ordered Ga₀.₂₅Al₀.₇₅N [C2/m] (+2% (001) biaxial strain) was studied in AM05, where its electron band mass equals 0.32 mₑ.

NiAs-type magnesium telluride (-1% (101̄0) biaxial strain) was studied in BLYP, where its electron band mass equals 0.27 mₑ.

Al₂BaB₂O₇ [R32] was studied in r²SCAN, where its electron band mass equals 0.54 mₑ.

Cd₇Se₂Te₅ [R3m] was studied in r²SCAN, where its electron band mass equals 0.09 mₑ.

ordered Zr₀.₇₅Hf₀.₂₅O₂ [Pmm2] (uniaxial [100] strain of +1.5%) was studied in WC, where its electron band mass equals 0.77 mₑ.

Hf₂Pb₃O₇ [I4/mmm] was studied in LAK, where its electron band mass equals 0.44 mₑ.

ordered Mg₂Hf₀.₅Zr₀.₅O₄ [C2/m] (at the lattice parameters of Mg₄HfTiO₈) was studied in r2SCAN+rVV10, where its electron band mass equals 1.04 mₑ.

ordered Sn₀.₅Ge₀.₂₅Si₀.₂₅O₂ [P2/m] (+1.5% (001) biaxial strain) was studied in GGA-PBE, where its electron band mass equals 0.20 mₑ.

Al3B5N8 [Amm2] (at 2 GPa) was studied in r2SCAN+rVV10, where its electron band mass equals 0.54 mₑ.

ordered PbZr₀.₅Ti₀.₅O₃ [P4mm] was studied in AM05, where its electron band mass equals 0.84 mₑ.

BaPbZr2O6 [Cm] was studied in r²SCAN, where its electron band mass equals 0.64 mₑ.

Experiment gives Si3N4 (amorphous) an electron mass of 0.5 m_e (film, approximate value). Within r²SCAN, α-Si3N4 [P31c] (-1% biaxial strain in the (11-20) plane) is found to have an electron band mass of 0.67 mₑ.